Computed values

Experimentally, unstrained ZnS (2H, P63mc) has a band gap of 3.91 eV (2 K, gap at Gamma). Calculations on 2H-zinc sulfide (+2% biaxial strain in the (10-10) plane, other dimensions held) with revPBE+D3 yield a calculated Eg (direct) of 2.365 eV.